DFT results

zinc-blende indium(III) phosphide | vdW-DF-cx | bulk modulus K 63 GPa; vs measured: bulk modulus 72.9 GPa
orthorhombic HfWO5 (#31) | DFT (PBEsol) | average electron effective mass 0.68 mₑ
trigonal ordered In0.75Ga0.25Se (#156), +1% (0001) biaxial strain, out-of-plane dimension fixed | HSE06@PBE | calculated direct gap Eg,dir 0.729 eV
K2PbSnO3 (C2), +2% biaxial strain in the (001) plane | DFT (PBEsol) | atomic volume 21.5 Å^3/atom